First-principles data

[HSE06] Na2CuIn3Hf3S12 [P-1]: computed band gap = 2.10 eV
[LAK] Ba20Ca20Mg19Si3P38 [Cm]: magnetic moment = 0.00 μB/atom
[r²SCAN+U] FeTi2TaO8 [Pmma]: formation energy = -2.90 eV/atom
[HSE06] Gd2V2O2Se3 [P63/mmc]: computed least direct gap = 2.78 eV, computed band gap with spin-orbit coupling = 2.61 eV